Calculated properties

Crystal & System & Functional & Remark & Result \\
\hline
(-111) facet of monoclinic HfO₂ bearing 2.3 terminal and 2.3 bridging hydroxyl (OH) groups per square nanometer & reaction O-H* + MoCl5 → O-MoCl4* + HCl at a full inhibitor layer of (dimethylamino)trimethylsilane (bound by SiMe3(NMe2) + H* → SiC3H9* + C2H7N; 3.1 per nm²), less one molecule per cell,, 1.31 nm² cell & optB88-vdW//r2SCAN+rVV10 & not checked against measurements; the reference layer relaxed to a lower form & ΔE_rxn (separated reactants → separated products) -0.19 eV \\
bare (110) face of tungsten & reaction Mo(cht)(CO)3 → Mo(cht)(CO)2* + CO* (Mo(cht)(CO)3 = tricarbonyl(cycloheptatriene)molybdenum) at a full inhibitor layer of butanethiol (bound by BuSH → C4H9S* + ½ H2; 6.1 per nm²), 1.48 nm² cell & optB88-vdW//r2SCAN+rVV10 & not checked against measurements; from a constrained structure, not a true saddle; the inhibitors move aside, over an unknown barrier & transition-state energy referenced to the reactants at infinite separation 7.56 eV; TS energy on the inhibited surface relative to that on the uninhibited surface, each at its best site 12.38 eV \\
β-phase Si₃N₄ (0001) facet with areal densities [Si-H] = 6.0 nm⁻² and [NH] = 6.0 nm⁻² & MoCl5 adsorbed, 1.50 nm² cell & transition-state theory on r2SCAN+rVV10 & not checked against measurements; includes a rearrangement of the surface; the adsorbed molecule has a nearly broken bond & molecular desorption activation energy from the local Arrhenius slope at 250 °C 0.84 eV; log10 of the prefactor of molecular desorption in s⁻¹ at 250 °C 17.5; log10 of the molecular desorption rate constant in s⁻¹ at 150 °C 7.5; log10 of the molecular desorption rate constant in s⁻¹ at 250 °C 9.4; log10 of the molecular desorption rate constant in s⁻¹ at 350 °C 10.7; log10 of the molecular desorption rate constant in s⁻¹ at 450 °C 11.6 \\
amorphous MoO3 with 4.1 OH per nm² (a model of molybdenum's native oxide), carrying the product of O-H* + Ru(EtCp)(NC4H4) → O-Ru(EtCp)* + pyrrole & reaction Ru(EtCp)* + H2 → RuH(EtCp)* + H* (with that H on an atom that held the fragment), 1.46 nm² cell, gas at 10 Pa & transition-state theory on optB88-vdW//r2SCAN+rVV10 & not checked against measurements; from a constrained structure, not a true saddle; one patch of a glass that a learned potential made; the precursor's own reaction is doubtful; with estimated vibrations & k_B T² d ln k/dT for the reaction from the adsorbed state at 250 °C 0.88 eV; lg(k/s⁻¹) for the reaction starting from the adsorbed state, 250 °C 2.5; log10 of the reverse rate constant in s⁻¹ at 250 °C 6.9; log10(forward TOF / s⁻¹) at 250 °C, without the back reaction -4.5 \\
amorphous Al₂O₃ film surface with an areal OH density of 7.2/nm² & reaction SiH3Cl → SiH3* + Cl* (with one of the surface's OH pulled off it and onto the Si in the product's settled form, so that the unit has no bond to the surface), 1.11 nm² cell, gas at 10 Pa & transition-state theory on HSE06-D3(BJ)//r2SCAN+rVV10 & r2SCAN+rVV10 missed its lab check on sticking probabilities; a lower path may exist; a product has no bond to the surface, and might desorb; includes a surface proton's move; one patch of a glass that a learned potential made; the product can fall back, so it assumes a further step that takes 1 s; the slab has a lower form; with estimated vibrations & log10 of the net turnover frequency in s⁻¹ at 150 °C, neglecting competing reactions -3.4; log10 of the net turnover frequency in s⁻¹ at 250 °C, neglecting competing reactions -3.5; log10 of the net turnover frequency in s⁻¹ at 350 °C, neglecting competing reactions -5.1; log10 of the net turnover frequency in s⁻¹ at 450 °C, neglecting competing reactions -6.3 \\
pristine TiN(100) & reaction [C6H6N]* + ZrCl4 → Cl* + [C6H6N]ZrCl3 at a full inhibitor layer of aniline (bound by aniline → C6H6N* + ½ H2; 4.5 per nm²), less one molecule per cell,, 1.78 nm² cell & r2SCAN+rVV10 & not checked against measurements; in the adsorbed product the ligand only bridges to the surface; its electronic state is in doubt & adsorbed-product state energy with respect to the isolated reactants -1.21 eV \\
a-Ta₂O₅:OH (4.7 per nm²) with Mo(cht)(CO)₂* from the Mo(cht)(CO)₃ → Mo(cht)(CO)₂* + CO step & H2 adsorbed, 1.27 nm² cell, gas at 10 Pa & transition-state theory on optB88-vdW//r2SCAN+rVV10 & not checked against measurements; one patch of a glass that a learned potential made; the slab has a lower form & log10 of the fractional coverage of physisorbed or chemisorbed intact molecules in equilibrium with the gas at 250 °C, not counting reactions -8.5 \\
hydroxylated hexagonal La2O3(0001), with 10.0 OH per nm² & reaction [C6H6N]* + HfCl4 → Cl* + [C6H6N]HfCl3 at a full inhibitor layer of aniline (bound by aniline + OH* → C6H6N* + H2O; 3.3 per nm²), 1.20 nm² cell, gas at 10 Pa & transition-state theory on rev-vdW-DF2//r2SCAN+rVV10 & not checked against measurements; from a constrained structure, not a true saddle; the constraint may raise the top; the products lie above the transition state; the slab has a lower form; the surface has many forms, and lower ones may exist; with estimated vibrations & k_B T² d ln k/dT for the reaction from the adsorbed state at 250 °C 0.45 eV; lg(k/s⁻¹) for the reaction starting from the adsorbed state, 250 °C 8.8; log10 γ (γ = reaction probability per collision) at 250 °C -5.8 \\
bare (0001) face of ruthenium & reaction Ru(EtCp)2 → C14H17Ru* + H* (by C-H scission; Ru(EtCp)2 = bis(ethylcyclopentadienyl)ruthenium) at a full inhibitor layer of FC6H4NH2 (bound by FC6H4NH2 → C6H5NF* + ½ H2; 2.5 per nm²), less one molecule per cell,, 1.57 nm² cell & optB88-vdW//r2SCAN+rVV10 & not checked against measurements & transition-state energy referenced to the reactants at infinite separation -0.29 eV; activation energy E_a referenced to the adsorbed state 0.88 eV; TS energy on the inhibited surface relative to that on the uninhibited surface, each at its best site 1.38 eV; adsorbed-product state energy with respect to the isolated reactants -0.94 eV \\
bare Cu(111) & triethylaluminium adsorbed on a full inhibitor layer of aniline (bound by aniline → C6H6N* + ½ H2; 5.4 per nm²), 1.48 nm² cell & transition-state theory on r2SCAN+rVV10 & not checked against measurements; with estimated vibrations & log10 of the molecular desorption rate constant in s⁻¹ at 150 °C 12.4 \\
CoSi₂(111) terminating in a Si-Co-Si sandwich layer, without adsorbates & reaction MoO2Cl2 → MoO2Cl* + Cl* at a full inhibitor layer of (dimethylamino)trimethylsilane (bound by SiMe3(NMe2) → SiC5H14N* + H*; 2.7 per nm²), less one molecule per cell,, 1.10 nm² cell, gas at 10 Pa & transition-state theory on optB88-vdW//r2SCAN+rVV10 & not checked against measurements; from a constrained structure, not a true saddle; with estimated vibrations & log10 of the reverse rate constant in s⁻¹ at 400 °C 10.1; log10(forward TOF / s⁻¹) at 400 °C, without the back reaction 4.2 \\
bare cubic-phase TaN(100) with a distortion & reaction Ta(NMe2)5 → Ta(NMe2)4* + NMe2* (Ta(NMe2)5 = pentakis(dimethylamido)tantalum) at a full inhibitor layer of bis(dimethylamino)dimethylsilane (bound by SiMe2(NMe2)2 → SiC4H12N* + C2H6N*; 1.3 per nm²), less one molecule per cell,, 1.54 nm² cell, gas at 10 Pa & transition-state theory on optB88-vdW//r2SCAN+rVV10 & not checked against measurements; from a constrained structure, not a true saddle; its electronic state is in doubt; the ideal slab's distortion is peculiar to this cell; with estimated vibrations & k_B T² d ln k/dT for the reaction from the adsorbed state at 250 °C 0.13 eV; lg(k/s⁻¹) for the reaction starting from the adsorbed state, 250 °C 11.9; log10 of the reverse rate constant in s⁻¹ at 250 °C 11.3; log10(forward TOF / s⁻¹) at 250 °C, without the back reaction 4.1 \\
hydroxylated monoclinic ZrO2(-111), with 4.5 bridging OH per nm² & reaction O-H* + Ru(C6H6)(chd) → O-Ru(chd)(C6H6·H)* (Ru(C6H6)(chd) = (benzene)(1,3-cyclohexadiene)ruthenium), 1.33 nm² cell & rev-vdW-DF2//r2SCAN+rVV10 & not checked against measurements & reaction energy with the products still adsorbed and the surface annealed, referenced to the separated reactants 0.33 eV \\
amorphous SiO₂ film surface with an areal OH density of 4.1/nm² & tricarbonyl(trimethylenemethane)ruthenium adsorbed on a full inhibitor layer of phenylphosphonic acid (bound by PhPO3H2 + OH* → PC6H6O3* + H2O; 3.4 per nm²), less one molecule per cell,, 1.45 nm² cell & rev-vdW-DF2//r2SCAN+rVV10 & not checked against measurements; one patch of a glass that a learned potential made; the slab has a lower form & adsorption energy for molecular (undissociated) adsorption, negative if favourable -0.74 eV \\
Si(100)-(2×1), with one OH and one H on each dimer, and every OH on the same side of the row & reaction O-[C3H9Si]* + HfCl4 → O-HfCl3* + [C3H9Si]Cl at a full inhibitor layer of (dimethylamino)trimethylsilane (bound by SiMe3(NMe2) + H* → SiC3H9* + C2H7N; 3.4 per nm²), 1.18 nm² cell, gas at 10 Pa & transition-state theory on rev-vdW-DF2//r2SCAN+rVV10 & not checked against measurements; from a constrained structure, not a true saddle; the final products' energy is unknown; with estimated vibrations & log10 of the net turnover frequency in s⁻¹ at 150 °C, neglecting competing reactions -39.2; log10 of the net turnover frequency in s⁻¹ at 250 °C, neglecting competing reactions -31.9; log10 of the net turnover frequency in s⁻¹ at 350 °C, neglecting competing reactions -27.0 \\
(2×1)-O/Mo(110) with 1/2 ML of O at 3-fold sites & tetrakis(dimethylamido)hafnium adsorbed on a full inhibitor layer of aniline (bound by aniline → C6H6N* + ½ H2; 3.9 per nm²), less one molecule per cell,, 1.82 nm² cell & transition-state theory on optB88-vdW//r2SCAN+rVV10 & not checked against measurements; with estimated vibrations & molecular desorption activation energy from the local Arrhenius slope at 250 °C 1.00 eV; log10 of the molecular desorption rate constant in s⁻¹ at 150 °C 7.1; log10 of the molecular desorption rate constant in s⁻¹ at 250 °C 9.4; log10 of the molecular desorption rate constant in s⁻¹ at 350 °C 11.0 \\
bare Pt(111) & reaction [C5H4N]* + MoO2Cl2 → Cl* + [C5H4N]MoO2Cl* at a full inhibitor layer of pyridine (bound by pyridine → C5H4N* + ½ H2; 4.2 per nm²), 1.67 nm² cell & r2SCAN+rVV10 & not checked against measurements & adsorbed-product state energy with respect to the isolated reactants 0.33 eV \\
pristine NiAl(110) & reaction Hf(MeCp)2Me(OMe) → Hf(MeCp)2(OMe)* + Me* (Hf(MeCp)2Me(OMe) = methoxo(methyl)bis(methylcyclopentadienyl)hafnium), 0.92 nm² cell, gas at 10 Pa & transition-state theory on r2SCAN+rVV10 & this method missed its lab check on sticking probabilities; the product can fall back, so it assumes a further step that takes 1 s; with estimated vibrations & log10 of the net turnover frequency in s⁻¹ at 150 °C, neglecting competing reactions -6.2; log10 of the net turnover frequency in s⁻¹ at 250 °C, neglecting competing reactions -8.3; log10 of the net turnover frequency in s⁻¹ at 350 °C, neglecting competing reactions -9.7; log10 of the net turnover frequency in s⁻¹ at 450 °C, neglecting competing reactions -10.7 \\